* Pb2SeS (space group P4/mmm), biaxial ε∥ = -0.75%, (001) plane: TPSS E(ε) − E(0) 1.469 meV per atom, mean in-plane stress (negative in compression) -1.135 GPa
* Bi4SrBaO12 (space group C2/m), biaxial ε∥ = -1.6%, (001) plane: DFT (PBEsol) E(ε) − E(0) 2.862 meV per atom, mean in-plane stress (negative in compression) -1.553 GPa
* BiInCsH (space group P3m1), biaxial ε∥ = +2%, (0001) plane: DFT (r2SCAN) E(ε) − E(0) 4.142 meV per atom, mean in-plane stress (negative in compression) 1.027 GPa
* NiBaO3 (space group P63mc), (0001)-plane biaxial strain: +2.25%, cell clamped out of plane: PET-MAD-S 1.6 (machine-learned potential) (remark: doubtful) E(ε) − E(0) 8.810 meV per atom, mean in-plane stress (negative in compression) 4.477 GPa
* PtZrSi (space group Pnma), uniaxial strain ∥ [001]: -1%: DFT (PBEsol) E(ε) − E(0) 1.527 meV per atom, σ (uniaxial, tension positive) -3.066 GPa
* Cd3SnSTe3 (space group P3m1), biaxial ε∥ = +0.8%, (11-20) plane: MS0 E(ε) − E(0) 0.350 meV per atom, mean in-plane stress (negative in compression) 0.317 GPa
* ZrSe3 (space group Cmcm), -1% biaxial strain in the (010) plane: r2SCAN+D3(BJ) E(ε) − E(0) 2.089 meV per atom, mean in-plane stress (negative in compression) -1.348 GPa
* Zr2LaNaO6 (space group R3), uniaxial strain ∥ [1-100]: -0.75%: DFT (r2SCAN) E(ε) − E(0) 0.531 meV per atom, σ (uniaxial, tension positive) -1.546 GPa